Computed values

## GeTi3O8 [P2/m, monoclinic]
r²SCAN results
elastic Debye temperature θD: 794.0 K